We ran DD-PBE0 on HSE06 geometries on a Ta–Y defect pair (Ta_{Hf}–Y_{Hf}) in ZrHfO4 in #7 (polar orthorhombic phase, Hf and Zr in alternate (001) planes, charge +1, spin 1/2, about C1 symmetry, nucleus: O with 1 Hf at 2.03 Å, 1 Zr at 2.14 Å, 1 O at 2.33 Å and 1 Y at 2.42 Å, 2.33 Å from the atom with the most spin) (remark: a lower, rearranged state exists) and found that its isotropic ¹⁷O hyperfine coupling a is -39.4 MHz, its axial ¹⁷O hyperfine coupling b (A∥ = a + 2b) is -61.0 MHz, its quadrupole coupling eQVzz/h of ¹⁷O is -6.26 MHz and its net spin on the atom (in its Voronoi cell) is 0.381 electrons.
When an Al–Li defect pair (Al_{Ga}–Li_{Ga}) in β-Ga2O3 (charge -1, spin 1/2, on the Ga site with 4 O at a mean 1.84 Å and the Ga site with 6 O at a mean 2.00 Å, about C1 symmetry, nucleus: O with 2 Ga at 1.78 to 1.84 Å and 1 Li at 1.83 Å, 2.94 Å from the atom with the most spin) is calculated with r2SCAN on HSE06 geometries (remark: in a test radical the isotropic part was over 25% off the all-electron value), the isotropic ¹⁷O hyperfine coupling a is -6.90 MHz and the axial ¹⁷O hyperfine coupling b (A∥ = a + 2b) is -7.99 MHz.
When a C–Ge defect pair (C_{O}–Ge_{Zr}) in m-ZrO2 (charge +1, spin 1/2, on the O site with 4 Zr at a mean 2.21 Å, about C1 symmetry, nucleus: O with 3 Zr at 2.01 to 2.16 Å, 3.11 Å from the atom with the most spin) is calculated with PBEsol on HSE06 geometries (remark: this charge is never the stable one), the isotropic ¹⁷O hyperfine coupling a is -2.82 MHz, the axial ¹⁷O hyperfine coupling b (A∥ = a + 2b) is -2.45 MHz and the net spin on the atom (in its Voronoi cell) is 0.019 electrons.
When a Ta–Zr defect pair (Ta_{Hf}–Zr_{Hf}) in o-HfO2 in #29 (charge -1, spin 1, about C1 symmetry, nucleus: O with 2 Hf at 2.11 to 2.15 Å, 1 Ta at 2.18 Å and 1 Zr at 2.24 Å, 2.18 Å from the atom with the most spin) is calculated with PBEsol on HSE06 geometries (remark: the electron may be partly the host's own), the isotropic ¹⁷O hyperfine coupling a is 0.68 MHz, the axial ¹⁷O hyperfine coupling b (A∥ = a + 2b) is 2.16 MHz, the quadrupole coupling eQVzz/h of ¹⁷O is -1.80 MHz and the net spin on the atom (in its Voronoi cell) is 0.081 electrons.
When N on O's site next to interstitial H in theta-Al2O3 in C2/m (charge -1, spin 1/2, on the O site with 3 Al at a mean 1.83 Å, about Cs symmetry, nucleus: O with 4 Al at 1.84 to 2.00 Å, 2.38 Å from the atom with the most spin, mean of 2 alike) is calculated with PBEsol on HSE06 geometries (remark: this charge is never the stable one), the isotropic ¹⁷O hyperfine coupling a is -57.8 MHz, the axial ¹⁷O hyperfine coupling b (A∥ = a + 2b) is -3.15 MHz, the quadrupole coupling eQVzz/h of ¹⁷O is -0.81 MHz and the net spin on the atom (in its Voronoi cell) is 0.029 electrons.
When a Rh-on-Ti substitution (Rh_{Ti}) in rutile (TiO2) (charge 0, spin 1/2, about C2h symmetry, nucleus: O with 3 Ti at 1.94 to 1.98 Å, 4.08 Å from the atom with the most spin, mean of 4 alike, the higher in isotropic coupling's size of 2 such) is calculated with r2SCAN on HSE06 geometries (remark: in a test radical the isotropic part was over 25% off the all-electron value), the isotropic ¹⁷O hyperfine coupling a is -1.00 MHz and the axial ¹⁷O hyperfine coupling b (A∥ = a + 2b) is -0.92 MHz.
When a F–F defect pair (F_{O}–F_{O}) in hexagonal GeO2 (charge -1, spin 1/2, about C1 symmetry, nucleus: O with 2 Ge at 1.72 to 1.82 Å, 4.06 Å from the atom with the most spin) is calculated with PBEsol on HSE06 geometries (remark: this charge is never the stable one), the isotropic ¹⁷O hyperfine coupling a is -38.8 MHz, the axial ¹⁷O hyperfine coupling b (A∥ = a + 2b) is -11.5 MHz, the quadrupole coupling eQVzz/h of ¹⁷O is -6.23 MHz and the net spin on the atom (in its Voronoi cell) is 0.071 electrons.
When an Al–vacancy defect pair (Al_{Mg}–V_{Mg}) in MgO (charge +1, spin 1, about C2v symmetry, nucleus: O with 6 Mg at 2.08 to 2.16 Å, 2.93 Å from the atom with the most spin, mean of 4 alike) is calculated with r2SCAN on HSE06 geometries (remark: in a test radical the isotropic part was over 25% off the all-electron value), the isotropic ¹⁷O hyperfine coupling a is -2.06 MHz and the axial ¹⁷O hyperfine coupling b (A∥ = a + 2b) is -3.20 MHz.